DFT results

compound & symmetry & theory & remark & E$_{form}$ [eV/atom] \\
\hline
Pd2CuZn & C2/m & HSE06 hybrid DFT & - & -0.38 \\
TiScSi & P4/nmm, tetragonal & SCAN & doubtful: it includes the strain energy of another functional's geometry & -0.73 \\
Cu$_{2}$Na$_{2}$SSe & Amm2, orthorhombic & r2SCAN meta-GGA & - & -0.71 \\
GaBa$_{2}$Te$_{4}$ & P2$_{1}$/m, monoclinic & HSE06 hybrid DFT & - & -1.31 \\
Cd2HgSeTeS & C2 & PBEsol+D3(BJ) & - & -0.35 \\
SnCd$_{2}$LaGe & I4mm, tetragonal & r2SCAN-L & - & -0.38 \\
ScLaP & I4/mmm, tetragonal & r2SCAN-L & doubtful: the cell isn't fully relaxed & -1.12 \\
ordered Sn$_{0.5}$Ge$_{0.5}$ & Cmc2$_{1}$, orthorhombic & HSE06 hybrid DFT & doubtful: it includes the strain energy of another functional's geometry & 0.39 \\
PbZrMgO$_{5}$ & P$\bar{1}$, triclinic & BLYP & doubtful: it includes the strain energy of another functional's geometry & -2.34 \\
GaAuPtMg$_{2}$ & C2/c, monoclinic & r2SCAN+rVV10 & doubtful: it includes the strain energy of another functional's geometry & -0.63 \\
AuBa & P6$_{3}$/mmc, hexagonal & DFT-LDA & - & -0.61 \\
NbB$_{4}$ & Immm, orthorhombic & MS-PBEl & - & -0.08 \\
In$_{8}$P$_{3}$As$_{4}$Sb & Pm, monoclinic & HSE06 hybrid DFT & - & -0.31 \\
InKS$_{3}$ & Cmc2$_{1}$, orthorhombic & BEEF-vdW & - & -0.55 \\
IrCsTe$_{2}$ & R$\bar{3}$m, rhombohedral & r2SCAN meta-GGA & - & -0.62 \\
TaAgCs$_{2}$Se$_{4}$ & Fddd, orthorhombic & HSE06 hybrid DFT & - & -1.11 \\